fcc rhodium metal, Rh_i^{0}, 27 atoms per supercell
functional: GGA-PBEsol
DOS within ~0.4 eV of EF: 1.267 states/eV per atom

Co2NiSi6 (space group P-3m1), Co_Si^{0} (next to 4 Co), 36 atoms per supercell
functional: GGA-PBE
DOS within ~0.4 eV of EF: 0.338 states/eV per atom
spin polarization ratio near the Fermi energy: -3.87 %
net μ_spin per cell: 1.369 μ_B
largest local spin magnetic moment μ_spin: 1.046 μ_B

TaMoS4, 2D sheet
functional: r²SCAN
DOS within ~0.4 eV of EF: 0.396 states/eV per atom

AgCd2AlTe4 (space group Pmm2)
functional: rev-vdW-DF2
DOS within ~0.4 eV of EF: 0.044 states/eV per atom

RuIrO4 (space group P-421m)
functional: TPSS
DOS within ~0.4 eV of EF: 0.473 states/eV per atom

NaLi6Sc (space group R-3m), Ga substituting for Li (next to 4 Li, 1 Na and 3 Sc), 1 in 24
functional: optB86b-vdW
DOS within ~0.4 eV of EF: 0.731 states/eV per atom

Sr2HfRuO6 (space group I4/m), F_O (6-fold site), 4.17% F doping
functional: BLYP
DOS within ~0.4 eV of EF: 0.310 states/eV per atom
spin polarization ratio near the Fermi energy: -67.27 %
net μ_spin per cell: 7 μ_B
largest local spin magnetic moment μ_spin: 1.243 μ_B

PdSe2 (space group Pa-3)
functional: GGA-PBEsol
DOS within ~0.4 eV of EF: 0.580 states/eV per atom

SnSi3C2Ge2 (space group P3m1)
functional: GGA-PBE
remark: doubtful
DOS within ~0.4 eV of EF: 0.111 states/eV per atom

TiMoS4 (space group P-6m2), neutral H interstitial, 24-atom cell
functional: PBE+D3(BJ)
DOS within ~0.4 eV of EF: 0.240 states/eV per atom

NbSiC2 (space group P3m1)
functional: GGA-PBEsol
DOS within ~0.4 eV of EF: 0.367 states/eV per atom

LuPd3 (space group Pm-3m), Ti substituting for Lu, 25% Ti
functional: GGA-PBEsol
remark: doubtful
DOS within ~0.4 eV of EF: 0.429 states/eV per atom

Si2CGe (space group R3m), under +0.5% of biaxial strain in the (0001) plane (on the ordered crystal's own axes)
functional: r²SCAN
DOS within ~0.4 eV of EF: 0.152 states/eV per atom

VNbO4 (space group P21/c)
functional: WC
DOS within ~0.4 eV of EF: 0.424 states/eV per atom
spin polarization ratio near the Fermi energy: 73.78 %
largest local spin magnetic moment μ_spin: 1.604 μ_B

Pt4S3Se5 (space group P3m1), V_Se^{0} (site 2 of 5), 36 atoms per supercell
functional: GGA-PBE
DOS within ~0.4 eV of EF: 0.244 states/eV per atom

LiPd2Cu (space group Fm-3m)
functional: revPBE
DOS within ~0.4 eV of EF: 0.482 states/eV per atom

hexagonal Mg2Ni
functional: GGA-PBEsol
DOS within ~0.4 eV of EF: 0.501 states/eV per atom

HfTiW4 (space group F-43m)
functional: LAK
DOS within ~0.4 eV of EF: 0.395 states/eV per atom

Ag2As2S3Te2Se (space group Cm)
functional: GGA-PBE
DOS within ~0.4 eV of EF: 0.267 states/eV per atom

Hf3TaNb2N6 (space group P3m1), neutral Nb vacancy (site 2 of 2), 48-atom cell
functional: r²SCAN
DOS within ~0.4 eV of EF: 0.318 states/eV per atom

PbSiGe2 (space group P-4m2), Ga_Pb, 12.5% Ga doping
functional: LDA
remark: doubtful
DOS within ~0.4 eV of EF: 0.127 states/eV per atom

Ti8C5 (space group R-3m), P_C (site 3 of 3), 20% P doping
functional: r²SCAN
DOS within ~0.4 eV of EF: 0.448 states/eV per atom

SnSi4Ge5 (space group Cm), V_Ge^{0} (site 4 of 5), 30 atoms per supercell
functional: PW91
DOS within ~0.4 eV of EF: 0.202 states/eV per atom

WCu (space group P4/nmm)
functional: GGA-PBE
DOS within ~0.4 eV of EF: 0.656 states/eV per atom